Calculations on InTi2OTe2 in P4/mmm with r²SCAN yield a shear modulus of 24 GPa and a Young's modulus of 61 GPa.
With r²SCAN+U, we obtain for CrNaO12V4 in P-1 a shear modulus of 48 GPa and a Young's modulus of 119 GPa.
With r²SCAN, we obtain for Sr3MoO6 in R-3 a shear modulus of 38 GPa and a Young's modulus of 101 GPa.
Calculations on Sc2Ti2C3 in C2/m with r²SCAN yield a shear modulus of 112 GPa and a Young's modulus of 269 GPa.
With r²SCAN+rVV10, we obtain for As2Ca2In2Te in P63/mmc a shear modulus of 32 GPa and a Young's modulus of 80 GPa.
With r²SCAN, we obtain for Ca3Fe2O12Te2 in I41/acd a shear modulus of 49 GPa and a Young's modulus of 125 GPa.
Calculations on Ca10Cr9NiO40 in I-4m2 with r²SCAN+U yield a shear modulus of 30 GPa and a Young's modulus of 80 GPa.
Calculations on BrPSn2 in R-3m with r²SCAN+rVV10 yield a shear modulus of 20 GPa and a Young's modulus of 53 GPa.
With r²SCAN+rVV10, we obtain for As7BaLa6STh in P4/mmm a shear modulus of 43 GPa and a Young's modulus of 108 GPa.
With r²SCAN, we obtain for LuZrN2 in P4/nmm a shear modulus of 161 GPa and a Young's modulus of 389 GPa.
With r²SCAN, we obtain for Ir2O6Sn in Pmma a shear modulus of 101 GPa and a Young's modulus of 268 GPa.
Calculations on CoNiBeGe in F-43m with r²SCAN yield a shear modulus of 90 GPa and a Young's modulus of 234 GPa.
Calculations on F8OV2 in P-1 with r²SCAN+U+rVV10 yield a shear modulus of 15 GPa and a Young's modulus of 36 GPa.
With r²SCAN+rVV10, we obtain for Ti2TaB4Bi in Pmmn a shear modulus of 71 GPa and a Young's modulus of 176 GPa.
With r²SCAN, we obtain for Ni2PSiSr2 in Cmc21 a shear modulus of 36 GPa and a Young's modulus of 93 GPa.
With r²SCAN, we obtain for Co2V in P42/mnm a shear modulus of 93 GPa and a Young's modulus of 242 GPa.